When the (110) surface plane of BeCdO₂ (beryllium cadmium oxide) (I4̄2d) (6.5 Å slab) is calculated with HSE06, the computed direct gap Eg,dir is 3.489 eV.

We ran r2SCAN on Br substituting for F (next to 2 Cu) in CuHgF5 (P-1) (1 in 20) and found that its computed largest gap near EF is 1.546 eV and its computed gap between the highest occupied and lowest unoccupied levels is 0.674 eV.

When Si substituting for Ga (5-fold site) in Ba2CuGa3Al4 (C222) (1 in 9) is calculated with PBEsol, the substitution energy E_sub is 0.14 eV.

We ran PBEsol on a zinc dopant on a copper site in CuHg₂GaTe₄ (copper mercury gallium telluride) (I4̄) (substitution level 1/5) (remark: doubtful) and found that its substitution energy E_sub is -0.21 eV.

When Mo₄S₂TeSe₅ (Pm) is calculated with r2SCAN+rVV10, the K0 is 50 GPa.

We ran r2SCAN on a strontium dopant on a lanthanum site in Ni₂La₂GeAs (P6̄m2) (substitution level 1/8) and found that its mean density of states in a window of roughly ±0.4 eV centred on EF is 0.680 states/eV per atom.

We ran HSE06 on a neutral iridium monovacancy (site 1 of 2) in BaIr intermetallic (P6₃/mmc) (32-atom supercell, Ir-rich conditions) (remark: doubtful: it includes the strain energy of another functional's geometry) and found that its formation energy is 1.04 eV.

We ran rVV10 on neutral interstitial aluminum in CoPt₂Al₄ intermetallic (R3̄m) (supercell size: 28 atoms) and found that its mean density of states in a window of roughly ±0.4 eV centred on EF is 0.340 states/eV per atom, its near-EF spin polarization is 2.26 %, its net magnetic moment of the simulation cell (spin only) is 0.772 Bohr magnetons and its largest single-site spin moment (m_max) is 0.646 Bohr magnetons.

When a gold dopant on a silicon site in η-Fe₅Si₃ (substitution level 1/12) is calculated with LDA (remark: doubtful: it includes the strain energy of another functional's geometry), the substitution energy E_sub is 3.80 eV.

When Pt₂Sr₂Sb₃As (Amm2) is calculated with PBEsol (remark: doubtful: the cell and its end members may not have kept one structure), the mixing energy relative to SrPtAs₂ and SrPtSb₂ in the Cmcm structure is -4.537 meV/atom.

We ran r2SCAN+SOC on the (101) surface of IrAuSn4 (P4/mmm) (11.3 Å film) and found that its work function φ is 4.30 eV.

We ran r2SCAN on Ni substituting for Co (site 1 of 7) in Co7Ag5Cu2 (P3m1) (14.3% Ni) and found that its mean density of states in a window of roughly ±0.4 eV centred on EF is 0.615 states/eV per atom, its near-EF spin polarization is -55.37 %, its net magnetic moment of the simulation cell (spin only) is 11.97 Bohr magnetons and its largest single-site spin moment (m_max) is 2.038 Bohr magnetons.